| Formula | Space group | System | Functional | Remark | Substitution energy E_sub [eV] |
|---|---|---|---|---|---|
| Sc4Ir2In | R-3m | Pt substituting for Ir, 1 in 8 | hybrid DFT (HSE06) | - | -0.51 |
| CdAs₂ | I4₁22, no. 98 | Sr_{Cd} defect, sublattice concentration 1/16 | SevenNet-0+D3(BJ) (machine-learned potential) | doubtful: it relaxed to a cell whose proportions differ from the given one's by over 8% | -1.96 |
| ZnS | P3m1, no. 156 | Hf_{Zn} defect (site 2 of 8), sublattice concentration 1/24 | r²SCAN+D3(BJ)-ATM | - | 1.69 |
| Fe₄Co₃Pd | I4/mmm, no. 139 | Ni_{Co} defect (next to 4 Co and 8 Fe), sublattice concentration 1/12 | hybrid DFT (HSE06) | doubtful: it includes the strain energy of another functional's geometry | 0.80 |
| CdZn₅Se₆ | Cm, no. 8 | P_{Se} defect (site 1 of 6), sublattice concentration 1/18 | PET-MAD-S 1.6 (machine-learned potential) | - | 1.61 |
| CaPd₆Bi | P4/mmm, no. 123 | Sc_{Ca} defect, sublattice concentration 1/4 | DFT (PBEsol) | - | -1.53 |
| Ca₂Pd₃AgSb₄ | C222, no. 21 | Co_{Pd} defect (5-fold site), sublattice concentration 1/9 | DFT (r2SCAN) | - | 0.96 |
| Ca₃Mg₇Zn₄ | C2/m, no. 12 | In_{Mg} defect (3-fold site), sublattice concentration 1/21 | PBEsol+D3(BJ) | doubtful: it includes the strain energy of another functional's geometry | -0.58 |
| ordered Mg₀.₅Cd₀.₅S₀.₅Se₀.₅ | P3m1, no. 156 | Sb_{S} defect (site 3 of 3), sublattice concentration 1/9 | DFT (PBEsol) | - | 3.50 |
| RuNiCu₂Al₄ | Amm2, no. 38 | Cd_{Al} defect (site 1 of 2), sublattice concentration 1/16 | DFT (PBEsol) | - | 1.37 |
| ZnSnAsSb | Cc | Ga substituting for Zn, 1 in 8 | DFT (r2SCAN) | doubtful | 0.43 |
| Pt₅Sn₂ | P4/mmm, no. 123 | Pd_{Pt} defect (12-fold site), sublattice concentration 1/20 | GAM | - | -0.22 |